Calculated properties

## Sc-Mn-Sn compound ScMnSn (space group P$\bar{6}$2m)
DFT-r2SCAN results
nearest neighbours (Mn–Sn): 2.72 Å
nearest neighbours (Sc–Sn): 3.00 Å